DFT results

RbInO₂ [R3̄m], temperature: 300, carriers: electrons, doping: 19; r2SCAN's bands with HSE06's correction to the gap (without spin-orbit coupling); calculated band gap of the bands used 3.61 eV
ordered Mg₀.₇₅Zn₀.₂₅O [I4/mmm], temperature: 300, carriers: holes, doping: 19; r2SCAN's bands with HSE06's correction to the gap (without spin-orbit coupling); calculated band gap of the bands used 4.40 eV
KScO2 [P63/mmc], temperature: 300, carriers: electrons, doping: 19; r2SCAN's bands with HSE06's correction to the gap (without spin-orbit coupling); calculated band gap of the bands used 5.48 eV
PdGeS3 [Pmma], temperature: 300, carriers: holes, doping: 19; r2SCAN's bands with HSE06+D3's correction to the gap (without spin-orbit coupling); calculated band gap of the bands used 1.82 eV
Mg3P2 [P-3m1], temperature: 300, carriers: holes, doping: 19; r2SCAN's bands with HSE06's correction to the gap (without spin-orbit coupling); calculated band gap of the bands used 1.84 eV